## Ag₂HfS₃ (silver hafnium sulfide) in No. 64
r²SCAN results
r2SCAN band gap before spin-orbit correction: 1.36 eV

## KGaZrCl₆ (potassium gallium zirconium chloride) in No. 102
r²SCAN results
r2SCAN band gap before spin-orbit correction: 2.99 eV

## RbAlBP₂O₉H in No. 14
r²SCAN results
r2SCAN band gap before spin-orbit correction: 6.08 eV

## RaBe(PO4)F in Cc
r²SCAN results
r2SCAN band gap before spin-orbit correction: 6.61 eV

## Ba₃GaAs₃ (barium gallium arsenide) in No. 64
r²SCAN results
r2SCAN band gap before spin-orbit correction: 0.80 eV

## C10H19NO6 in P1
r²SCAN results
r2SCAN band gap before spin-orbit correction: 5.64 eV

## SrZn₂As₂ (strontium zinc arsenide) in No. 164
r²SCAN results
r2SCAN band gap before spin-orbit correction: 0.72 eV

## K₂PbThTe₄ (potassium lead thorium telluride) in No. 10
r²SCAN results
r2SCAN band gap before spin-orbit correction: 1.57 eV

## Tl2SrP2O6 in C2/m
r²SCAN results
r2SCAN band gap before spin-orbit correction: 3.77 eV

## γ-zirconium phosphate (Zr(H₂PO₄)(PO₄)·2H₂O)
r²SCAN results
r2SCAN band gap before spin-orbit correction: 5.32 eV

## Na₃IBr₂ in No. 71
r²SCAN results
r2SCAN band gap before spin-orbit correction: 4.43 eV

## Ra3Zr2S7 in I4/mmm
r²SCAN results
r2SCAN band gap before spin-orbit correction: 0.92 eV

## Ba2In2Se5 in Pbca
r²SCAN results
r2SCAN band gap before spin-orbit correction: 1.94 eV

## Tl₂PbIn₂Br₆ (thallium lead indium bromide) in No. 12
r²SCAN results
r2SCAN band gap before spin-orbit correction: 2.15 eV

## PbS₂ (lead sulfide) in No. 140
r²SCAN results
r2SCAN band gap before spin-orbit correction: 0.28 eV

## BiSF in No. 194
r²SCAN results
r2SCAN band gap before spin-orbit correction: 1.55 eV

## Ba₆ZrS₈ (barium zirconium sulfide) in No. 225
r²SCAN results
r2SCAN band gap before spin-orbit correction: 2.60 eV

## RbNa₂GaO₃ (rubidium sodium gallium oxide) in No. 63
r²SCAN results
r2SCAN band gap before spin-orbit correction: 3.36 eV

## In₂Sr₃Ge₃O₁₂ garnet
r²SCAN results
r2SCAN band gap before spin-orbit correction: 3.38 eV

## Ag₂RbSbS₄ in No. 121
r²SCAN results
r2SCAN band gap before spin-orbit correction: 0.70 eV

## NbCu₃SeS₃ in No. 160
r²SCAN results
r2SCAN band gap before spin-orbit correction: 1.73 eV

## Cs₂NaInBr₄ (cesium sodium indium bromide) in No. 10
r²SCAN results
r2SCAN band gap before spin-orbit correction: 2.99 eV

## TlCl in Cmcm
r²SCAN results
r2SCAN band gap before spin-orbit correction: 2.64 eV
experiment: TlCl (cubic, Pm-3m): band gap = 3.2 eV

## ZnTl₂GeCl₆ in No. 148
r²SCAN results
r2SCAN band gap before spin-orbit correction: 2.29 eV

## C₁₄H₁₂CdN₄O₅S₂ in No. 15
r²SCAN results
r2SCAN band gap before spin-orbit correction: 2.50 eV

## Li3BiZn2O6 in C2/m
r²SCAN results
r2SCAN band gap before spin-orbit correction: 1.97 eV

## intermetallic Cs₃RbHg₂Sn₂ in No. 6
r²SCAN results
r2SCAN band gap before spin-orbit correction: 0.55 eV

## CaNb2N4 in Cmcm
r²SCAN results
r2SCAN band gap before spin-orbit correction: 0.53 eV

## KNaGa₂I₄ (potassium sodium gallium iodide) in No. 10
r²SCAN results
r2SCAN band gap before spin-orbit correction: 2.80 eV

## Na₄Cr₃UO₁₄ (sodium chromium uranium oxide) in No. 2
r²SCAN results
r2SCAN band gap before spin-orbit correction: 2.44 eV

## Ge(NH2)2F2 in C2/m
r²SCAN results
r2SCAN band gap before spin-orbit correction: 4.75 eV

## LuBr3 in R-3
r²SCAN results
r2SCAN band gap before spin-orbit correction: 4.47 eV